Simulation summary

interstitial oxygen near the interface between amorphous HfO2 and the underlying amorphous InGaZn4O7 (1.6 Å into amorphous HfO2 from interface 2, bonded to 1 O at charge +2 and to 1 Hf + 1 In + 2 Zn at charge -2) was studied in HSE06 (remark: one site in one model; shallow levels aren't counted; the defect moves or rebonds away from this site; its depth differs with its charge), where its equilibrium charge state for EF = E_VBM of a-InGaZn4O7 equals 2 e and its defect charge state with the Fermi level at the conduction band edge of amorphous InGaZn4O7 equals -2 e.
near-interface W_Zn in an a-Al2O3/a-InGaZn4O7 stack (at a depth of 0.0 Å in amorphous Al2O3 from interface 1) was studied in r2SCAN (remark: one site in one model; shallow levels aren't counted), where its equilibrium charge state for EF = E_VBM of a-InGaZn4O7 equals 4 e and its defect charge state with the Fermi level at the conduction band edge of amorphous InGaZn4O7 equals 3 e.